When B20 nickel monosilicide (space group P2₁3) is calculated with PBEsol, the lattice parameter a is 4.469 angstrom, the volumetric mass density is 6.457 g/cc, the mean nearest-neighbour (NN) spacing is 2.342 angstrom, the distance from nickel to the closest atom in its first coordination shell is 2.342 angstrom and the longest Ni bond length in the first coordination shell is 2.421 angstrom. When NiSi (B31 (MnP type), Pnma) is measured, the density is 5.86 g/cm³.

We ran r2SCAN on antifluorite Mg2Sn (space group Fm-3m) and found that its lattice parameter a is 6.750 angstrom, its volumetric mass density is 3.614 g/cc and its mean nearest-neighbour (NN) spacing is 2.923 angstrom. As measured, it has a = 6.765 Å (300 K) and a density of 3.53 g/cm³ (298 K).

We ran rVV10 on WCr₃O₁₂ (space group Pm) (+1.5% equibiaxial strain in (001)) and found that its lattice parameter a is 4.176 angstrom, its lattice parameter b is 3.577 angstrom, its c is 13.15 angstrom, its volumetric mass density is 4.496 g/cc, its mean nearest-neighbour (NN) spacing is 1.693 angstrom and its distance from tungsten to the closest atom in its first coordination shell is 1.719 angstrom.

When InGa2P2As (space group P3m1) is calculated with PBEsol, the lattice parameter a is 3.998 angstrom, the c is 9.823 angstrom, the volumetric mass density is 4.775 g/cc and the mean nearest-neighbour (NN) spacing is 2.412 angstrom.

We ran PBEsol on BaPbTi2O6 (space group Pm) and found that its lattice parameter a is 3.942 angstrom, its lattice parameter b is 5.627 angstrom, its c is 5.671 angstrom, its volumetric mass density is 7.078 g/cc, its mean nearest-neighbour (NN) spacing is 2.025 angstrom and its lattice angle β of the conventional cell is 90.20 °.

We ran PBE on La2RuVO6 (space group P4/mmm) (at 5 GPa) and found that its lattice parameter a is 3.958 angstrom, its c is 7.642 angstrom, its volumetric mass density is 7.294 g/cc, its mean nearest-neighbour (NN) spacing is 2.090 angstrom, its distance from lanthanum to the closest atom in its first coordination shell is 2.724 angstrom and its longest La bond length in the first coordination shell is 2.800 angstrom.

We ran PBE on LiZn₃B (space group P6/mmm) (external pressure of 6 GPa) and found that its lattice parameter a is 5.129 angstrom, its c is 5.655 angstrom, its volumetric mass density is 5.514 g/cc, its mean nearest-neighbour (NN) spacing is 2.295 angstrom, its distance from lithium to the closest atom in its first coordination shell is 2.827 angstrom and its longest Li bond length in the first coordination shell is 3.010 angstrom.

When GePb5C5Sn (space group Cm) is calculated with PBEsol, the lattice parameter a is 6.637 angstrom, the lattice parameter b is 11.48 angstrom, the c is 6.597 angstrom, the volumetric mass density is 9.008 g/cc, the mean nearest-neighbour (NN) spacing is 2.279 angstrom and the lattice angle β of the conventional cell is 109.2 °.

When Nb₃CN₂ (space group Pmmn) (-1% equibiaxial strain in (001)) is calculated with PBE, the lattice parameter a is 3.108 angstrom, the lattice parameter b is 4.384 angstrom, the c is 9.558 angstrom, the volumetric mass density is 8.129 g/cc, the mean nearest-neighbour (NN) spacing is 2.190 angstrom and the distance from carbon to the closest atom in its first coordination shell is 2.179 angstrom.

When rutile SnO2 (space group P42/mnm) (-1% biaxial strain in the (110) plane) is calculated with r2SCAN, the lattice parameter a is 4.746 angstrom, the c is 3.169 angstrom, the volumetric mass density is 7.014 g/cc, the mean nearest-neighbour (NN) spacing is 2.046 angstrom, the distance from tin to the closest atom in its first coordination shell is 2.037 angstrom and the longest Sn bond length in the first coordination shell is 2.063 angstrom. Measurements on unstrained SnO2 (rutile, P42/mnm) find a = 4.738, c = 3.188 Å (299 K, X-ray diffraction). Measurements on unstrained SnO2 (tetragonal, P42/mnm) find a density of 7 g/cm³.

When Ba₃CuVO₆ (space group C2/c) is calculated with PBE+U, the lattice parameter a is 9.592 angstrom, the lattice parameter b is 10.29 angstrom, the c is 7.072 angstrom and the lattice angle β of the conventional cell is 94.50 °.

We ran LDA on ferroelectric lithium metaniobate (space group R3c) (+1.5% equibiaxial strain in (0001)) and found that its lattice parameter a is 5.148 angstrom, its c is 13.56 angstrom, its volumetric mass density is 4.732 g/cc, its mean nearest-neighbour (NN) spacing is 1.920 angstrom, its distance from lithium to the closest atom in its first coordination shell is 2.049 angstrom and its longest Li bond length in the first coordination shell is 2.235 angstrom. As measured, unstrained LiNbO3 (R3c) has a = 5.148, c = 13.863 Å (single crystal, congruent composition). As measured, unstrained LiNbO3 (trigonal 3m, R3c) has a density of 4.64 g/cm³ (single crystal).